According to r2SCAN, F on O's site next to a vacancy of Si in alpha-quartz SiO2 (space group P3221) (charge -1, C1 symmetry, local vibrational mode: the highest of 2, mainly a stretch of O-O, in a phonon gap) (remark: its lab check passed, but had no case like this) has a harmonic vibrational frequency of 995 1/cm, a harmonic vibrational frequency with ¹⁸O substituted for ¹⁶O at the defect O atom of 976 1/cm and a harmonic wavenumber ν̃ with oxygen-18 substituted for one oxygen-16 atom at a distance of 1.48 Å from the defect's oxygen of 971 1/cm.
According to r²SCAN+rVV10, a gain peak (mostly the umbrella of CH3 bonded to C) in the infrared difference spectrum (after less before, reacting groups only, field normal to the surface, 20 cm-1 line width) of the step Hf(NEtMe)4 → Hf(NEtMe)3* + NEtMe* on clean silicon (100) surface with p(2×2) dimer buckling (1.2 nm² cell) (remark: the product may have lower forms) has a harmonic frequency of 1388 1/cm.